First-principles data

CdAl4As2P2S (Pm), +1.5% biaxial strain in the (001) plane
functional: HSEsol
calculated minimum direct band gap: 2.290 eV

Zr₄NO (I4₁md, No. 109), -1% uniaxial strain along [001]
functional: MACE-MPA-0 (machine-learned potential)
cell volume per atom: 16.3 Å^3/atom